First-principles data

Calculations on tetragonal WCaSe4 in I41/a, no. 88 with optB88-vdW yield an enthalpy of formation of -0.79 eV per atom.